Within r2SCAN, CoAgRu₆ [P2/m] is found to have a ⟨d⟩ from the Ru site to its 12 NNs of 2.682 angstrom.
RuCu11 [C2/m] was studied in r2SCAN, where its ⟨d⟩ from the Ru site to its 12 NNs equals 2.564 angstrom.